Simulation summary

A (001) film of W (about 8 Å thick, with Ag for the outermost W) was studied in DFT (PBEsol), where its nearest-neighbor distance averaged over all atoms equals 2.578 Å, its distance between the outermost atomic planes equals 7.938 Å and its d_NN between a substituted site and the rest of the film equals 2.615 Å.

Within DFT (PBE), a 2D sheet of GeSb2Se2Te2 (remark: doubtful) is found to have an electron affinity of 4.15 eV.

Within r2SCAN meta-GGA, a 2D sheet of rhombohedral MoPBr [R3m, rhombohedral] (1-layer-thick film) (remark: doubtful) is found to have an electron affinity of 3.15 eV.

Within HSE06@PBE, hexagonal InGa2N3 [P6_3/mcm, hexagonal] is found to have a computed band-gap energy of 1.75 eV.